- MoVSeTe3 (space group C2/m), sheet, 1L nanosheet: PBEsol+SOC (remark: doubtful) WF 5.17 eV
- c-BP, (110) slab, 4.8 Å thin film: DFT (PBEsol) WF 5.86 eV
- Ti4AuInC2 (space group P-6m2), (11-20) slab, 4.6 Å thin film: DFT (PBEsol) WF 3.80 eV
- Ti4W (space group P21/m), (010) surface, 4.6 Å film: DFT (PBEsol) WF 4.45 eV